First-principles data

monoclinic Bi3Hf2Sb3 (Cm) by PET-OMat-S (machine-learned potential) → compression modulus 64 GPa
PdGaF6 (P-1), neutral F vacancy (site 2 of 3), 32-atom cell, from the pure elements by r²SCAN → defect formation energy 2.52 eV
monoclinic Ti2Hf3Se10 (C2/m) by HSE06+D3 → average spacing between neighboring layers 6.273 Å
tetragonal SnPd2BaSb (P4/nmm) by PBEsol+DMFT → computed energy band gap 0.00 eV
monoclinic ZrSe3 (P21/m), Si replacing Se (site 2 of 3), on 1 of 24 sublattice sites by r²SCAN (remark: doubtful: it includes the strain energy of another functional's geometry) → ΔE_sub 1.98 eV
trigonal SiC (P3m1), W replacing Si (site 1 of 5), on 1 of 20 sublattice sites by GGA-PBEsol (remark: doubtful: the moment doesn't fit the electron count, so bands are partly filled on this k-mesh) → total spin moment ms of the cell 1.121 Bohr magnetons, largest atomic spin magnetic moment 0.729 Bohr magnetons
tetragonal Ru2LaSi2N (I4/mmm) by r2SCAN+SOC (remark: doubtful: it includes the strain energy of another functional's geometry) → E_form -1.03 eV/atom
tetragonal NiZrSi(001) surface (P4/nmm), 12.7 Å slab by r²SCAN → surface energy 1.79 J/m^2
BaTiNiAs2 (I-4m2), (100) surface, 10.0 Å film by r²SCAN → magnetic moment 0.13 Bohr magnetons per atom
rhombohedral PtSrBaGe(11-20) surface (R3m), 11.0 Å slab by HSE12s → DOS near EF (about ±0.2 eV) 0.709 states/eV per atom
TiNbAu (P4/nmm), (100) surface, 8.3 Å film by r²SCAN → surface energy 2.12 J/m^2
rhombohedral TaZr3C2N2(11-20) surface (R-3m), 6.4 Å slab by r2SCAN+SOC → workfunction 3.25 eV
Mn4GaC2As (P-6m2), (11-20) surface, 5.8 Å film by r²SCAN (remark: doubtful: it includes the strain energy of another functional's geometry) → surface energy 1.59 J/m^2
MoPt4Ni3 (C2/m), Co substituting for Ni (next to 4 Mo and 8 Pt), 1 in 12 by r2SCAN+rVV10 (remark: doubtful) → total spin moment ms of the cell 13.28 Bohr magnetons
WMo9Ge6 (C2), neutral N interstitial, 32-atom cell by HSE → DOS near EF (about ±0.4 eV) 0.532 states/eV per atom
monoclinic Ti3Se4(010) surface (C2/m), 8.7 Å slab by PET-MAD-S 1.6 (machine-learned potential) → surface energy 0.74 J/m^2
monoclinic NbAlSc2O7(010) surface (Cm), 4.4 Å slab by r2SCAN+rVV10 → computed energy band gap 3.86 eV
CuPt2SrSi2, (10-10)-oriented slab, about 11 Å thick, orientation given in the ordered crystal's axes, with palladium in place of the outermost platinum by HSE12 (remark: doubtful) → DOS near EF (about ±0.2 eV) 0.258 states/eV per atom
monoclinic Ga5P4Sb (Cm), neutral missing Ga atom (site 5 of 5), relative to the pure elements, supercell of 30 atoms by DFT-LDA (remark: doubtful: it includes the strain energy of another functional's geometry) → defect formation energy 3.98 eV
triclinic CoAuF6 (P-1) by rev-vdW-DF2 → largest atomic spin magnetic moment 2.950 Bohr magnetons
CoAu2Ga2 (P3m1) by HISS → DOS near EF (about ±0.4 eV) 0.228 states/eV per atom, spin polarisation of the electronic states near the Fermi level -6.18 %, largest atomic spin magnetic moment 1.986 Bohr magnetons
rhombohedral Cu3Ni3Ti2 (R32), neutral Ni-on-Cu antisite, relative to the pure elements, supercell of 32 atoms by HSE (remark: doubtful: it includes the strain energy of another functional's geometry) → defect formation energy -0.15 eV
hexagonal Al2Ag3Sr (P6/mmm), Pd replacing Ag, on 1 of 18 sublattice sites by GGA-PBEsol → ΔE_sub -1.05 eV
Ag2CdSnS3Se (Cm), Cl substituting for S (site 1 of 2), 8.33% Cl by HSE → computed occupied-unoccupied gap 0.000 eV
orthorhombic AgPt(010) surface (Pmmn), 9.4 Å slab by r²SCAN (remark: doubtful: the cells may differ in a second way, such as a distortion that only some of them made, so their differences needn't come from the stated change) → workfunction 4.95 eV
rhombohedral AlHf2N(11-20) surface (R-3m), 7.9 Å slab by HSE → DOS near EF (about ±0.2 eV) 0.406 states/eV per atom
trigonal Al5ScN6(10-10) surface (P31m), 4.8 Å slab by HSE → computed lowest direct band-gap energy E_dir 3.428 eV
KTlSe2 (I4/mcm) by HSE → computed widest band gap in the vicinity of the Fermi level 1.970 eV, computed occupied-unoccupied gap 1.970 eV
cubic RhBaRbF6 (F-43m) by GGA-PBEsol → E_form -2.66 eV/atom
YScAg4 (P4/mmm), (110) surface, 10.1 Å film by r2SCAN+rVV10 → DOS near EF (about ±0.2 eV) 0.568 states/eV per atom
CdI2-type SiS2 (P-3m1), Nb substituting for Si, 1 in 9 by optB86b-vdW+U (remark: doubtful: the moment doesn't fit the electron count, so bands are partly filled on this k-mesh) → total spin moment ms of the cell 0.799 Bohr magnetons, largest atomic spin magnetic moment 0.379 Bohr magnetons
monoclinic Cu2PdPt8(001) surface (C2/m), 11.8 Å slab by r2SCAN+rVV10 → computed energy band gap 0.00 eV